First-principles data

Compound  Symmetry  Method  Remark  Energy of mixing from PtAgPb and PtAgMg in the Imma structure [meV/atom]
Pt4Ag4Mg3Pb  Pmm2  DFT-LDA  doubtful: the cell and its end members may not have kept one structure  -13.06